DFT results

Task: estimate the DD-r²SCANH result for a Ce_{Th} center in K2SrThSe4 [P2/m, No. 10] (substituted fraction x = 1/4).
Answer: calculated widest band gap in the vicinity of the Fermi level 2.537 eV and calculated E_gap (HOMO-LUMO) 2.537 eV

Q: What does vdW-DF-C09 give for the (001) surface of ZrTiN [C2/m, No. 12] (9.9 Å thick layer)?
A: The DOS near E_F (about ±0.2 eV) is 0.998 states/eV per atom.

Task: estimate the PBEsol result for an In_{Mg} center in MgYCuP2 [P3m1, No. 156] (substituted fraction x = 1/9) (remark: doubtful).
Answer: energy of substitution 1.61 eV

Task: estimate the HISS result for the (001) surface of Ti2TaGe6 [C222] (6.7 Å film).
Answer: DOS near E_F (about ±0.2 eV) 0.575 states/eV per atom

Task: estimate the r²SCAN+SOC result for the (110) surface of MgLa3Al2 [P4/mmm] (5.3 Å film).
Answer: DOS near E_F (about ±0.2 eV) 1.006 states/eV per atom

Task: estimate the HSE12 result for a V_{Sc}⁰ center (14-fold site) in Sc3Pt4In [R-3m, No. 166] (simulation box of 32 atoms).
Answer: DOS near E_F (about ±0.4 eV) 0.373 states/eV per atom

Task: estimate the vdW-DF-C09 result for the (001) surface of Lu2Pt [Pnma, No. 62] (12.7 Å thick layer).
Answer: WF 2.47 eV

Task: estimate the HSE06 result for the (110) surface of V2NiCu [P4/mmm, No. 123] (3.5 Å thick layer) (remark: doubtful: it includes the strain energy of another functional's geometry).
Answer: surface energy 2.38 J m⁻²

Q: What does rev-vdW-DF2 give for Ru2Cu7Al3 [P3m1, No. 156]?
A: The E_f is -0.13 eV per atom.

Q: What does PBEsol give for Ca2LuSbO6 [R-3]?
A: The lowest Γ-point phonon frequency excluding acoustic modes (imaginary reported as negative) is 115.5 cm⁻¹.

Q: What does SOGGA11 give for Cr3Co [Pm-3n, No. 223]?
A: The DOS near E_F (about ±0.4 eV) is 1.472 states/eV per atom, the spin polarisation of the electronic states near the Fermi level is -0.11 % and the largest local magnetic moment (spin contribution) is 0.544 μB.

Task: estimate the MACE-MPA-0 (machine-learned potential) result for Ca2Pd4Ga3Si [P-4m2] (remark: doubtful: it relaxed to a cell whose proportions differ from the given one's by over 8%).
Answer: shear modulus (VRH average) 16.66 GPa, Hill Young's modulus E_H 46.58 GPa, elastic tensor component C11 97.30 GPa, elastic tensor component C12 50.55 GPa, elastic tensor component C13 76.15 GPa and elastic tensor component C33 104.1 GPa

Task: estimate the r²SCAN result for the (001) surface of ScPd4Au5 [P-1] (18.2 Å film).
Answer: DOS near E_F (about ±0.2 eV) 0.316 states/eV per atom

Task: estimate the PBEsol result for a V_{Sc}⁰ center in ScTi2Ru3 [P4/mmm, No. 123] (54-atom supercell, referenced to the pure elements) (remark: doubtful).
Answer: defect formation enthalpy ΔH_f 4.34 eV

Q: What does r²SCAN give for MnZrS3 [P2_1/m, No. 11]?
A: The largest local magnetic moment (spin contribution) is 4.367 μB.

In the lab, bulk Fe (phase not stated) shows a band gap of 0 eV (a metal, no gap).
Task: estimate the LDA result for the (0001) surface of Fe [R-3m, No. 166] (3.9 Å thick layer).
Answer: calculated energy band gap 0.00 eV

Task: estimate the mBEEF result for MoPtNi2 [I4/mmm, No. 139].
Answer: DOS near E_F (about ±0.2 eV) 0.737 states/eV per atom and mean Fermi speed 3.639 10⁵ m/s

Q: What does HSE06 give for the (100) surface of NaMg2AlSe4 [I-42m] (6.3 Å film)?
A: The ionization potential (IP) is 6.02 eV.

Task: estimate the HSE06 result for the (0001) surface of MnIr2Al4 [R-3m, No. 166] (6.7 Å thick layer).
Answer: DOS near E_F (about ±0.2 eV) 0.379 states/eV per atom, spin polarisation of the electronic states near the Fermi level -39.44 % and largest local magnetic moment (spin contribution) 3.989 μB

Task: estimate the PET-OMat-S (machine-learned potential) result for Ti2NbCo [P4/mmm, No. 123].
Answer: elastic tensor component C44 54.59 GPa, VRH Poisson's ratio 0.376, longitudinal wave speed c_L in a polycrystal 5.482 km/s, v_t (polycrystal) 2.446 km/s and Debye temperature from elastic constants 330.3 K

Task: estimate the LDA result for the (100) surface of TaNiGe [Pnma] (12.4 Å film) (remark: doubtful: it includes the strain energy of another functional's geometry).
Answer: surface energy 3.26 J m⁻²

Task: estimate the LDA result for the (001) surface of SrAg2Te2 [C2/c, No. 15] (6.8 Å thick layer).
Answer: ionization potential (IP) 4.69 eV

Task: estimate the MEAM (force field) result for the (11-20) surface of Mn2Fe5Co [P3m1, No. 156] (6.1 Å thick layer).
Answer: surface energy 2.13 J m⁻²

Q: What does SevenNet-l3i5 (machine-learned potential) give for Pd2CuIn4 [R-3m]?
A: The E_f is -0.28 eV per atom.